Crystal	Space group	Functional	Refractive index at long wavelengths	Electronic permittivity	Refractive index at 589 nm	Birefringence at long wavelengths	Birefringence at 589 nm	Abbe number
monoclinic Bi14Mo5O36	C2	r²SCAN shifted to the HSE06 gap	2.30	5.29	2.39	0.024	0.033	19